DFT results

ε-cobalt (P4₁32) ((001) in-plane biaxial strain of -1.2%) was studied in HISS, where its calculated band gap equals 0.00 eV. When unstrained Co (phase not stated) is measured, the band gap is 0 eV (a metal, no gap). ZrSc₂Pt₃Hg₃ (Amm2) (keeping the ZrSc₂Pt₃Zn₃ lattice) was studied in HSE12, where its calculated band gap equals 0.00 eV. Within rVV10, Sn₄H₈N₂S₂ (C2/c) is found to have a calculated band gap of 1.06 eV. Ga2Al5As4Bi3 (R3m) (on the lattice of Ga2Al5P4Bi3) was studied in HSE06, where its calculated band gap equals 0.00 eV.